DFT results

Formula, Symmetry, System, Theory, Remark, Principal ¹³⁹La hyperfine coupling of smallest magnitude [MHz], Principal ¹³⁹La hyperfine coupling of second-largest magnitude [MHz], ¹³⁹La A-tensor principal component (largest in magnitude) [MHz]
zircon-type ZrSiO4, -, "La–N defect pair (La(Zr)–N(O)), charge 0, spin 1, about Cs symmetry, nucleus: La with 7 O at 2.30 to 2.47 Å and 1 N at 2.67 Å, part of the defect, 2.67 Å from the atom with the most spin", HSE06, the ground state is unsure; the isotropic part lacks core polarization, -2.70, -2.84, 51.1
hexagonal La2O3, P-3m1, "Co on La's site, charge +3, spin 5/2, about Cs symmetry, nucleus: La with 7 O at 2.35 to 2.69 Å, 3.97 Å from the atom with the most spin, mean of 2 alike", HSE06, "hardly checked against measurements for such a metal; a lower, rearranged state exists; the isotropic part lacks core polarization", 2.13, 2.35, 5.01